## gaseous ReCl3, name: rhenium trichloride
ωB97M-V//ωB97X-D3(BJ) results
Re 5d contribution to the hole orbital after ionisation without geometry relaxation: 52 %
Cl 3p contribution to the hole orbital after ionisation without geometry relaxation: 41 %
Re 6s contribution to the hole orbital after ionisation without geometry relaxation: 4 %
r_rms of the orbital vacated on vertical ionisation: 1.8 Å

## gaseous ReH4, name: rhenium tetrahydride
ωB97M-V//ωB97X-D3(BJ) results
Re 5d contribution to the hole orbital after ionisation without geometry relaxation: 100 %
r_rms of the orbital vacated on vertical ionisation: 1.2 Å

## gaseous ReOCl, name: chlorooxorhenium
ωB97M-V//ωB97X-D3(BJ) results
Re 5d contribution to the hole orbital after ionisation without geometry relaxation: 58 %
Re 6s contribution to the hole orbital after ionisation without geometry relaxation: 37 %
r_rms of the orbital vacated on vertical ionisation: 1.4 Å

## gaseous ReCl2, name: rhenium dichloride
ωB97M-V//ωB97X-D3(BJ) results
Re 5d contribution to the hole orbital after ionisation without geometry relaxation: 52 %
Cl 3p contribution to the hole orbital after ionisation without geometry relaxation: 47 %
r_rms of the orbital vacated on vertical ionisation: 1.9 Å

## gaseous ReO2(OMe), name: methoxodioxorhenium
ωB97M-V//ωB97X-D3(BJ) results
Re 5d contribution to the hole orbital after ionisation without geometry relaxation: 62 %
Re 6s contribution to the hole orbital after ionisation without geometry relaxation: 29 %
O 2p contribution to the hole orbital after ionisation without geometry relaxation: 8 %
r_rms of the orbital vacated on vertical ionisation: 1.4 Å